Calculated properties

Task: estimate the PBEsol result for polar orthorhombic (Pca21) Hf0.5Zr0.5O2 with Y on 6.25% of the cation sites, compensating vacancies on 1.56% of the O sites and uncompensated vacancies on 1.56% of the O sites (stress-free, one quasi-random Hf15Zr15Y2O62 cell) (remark: not checked against measurements).
Answer: lattice constant a 5.255 Å, lattice constant b 5.050 Å and lattice constant c 5.075 Å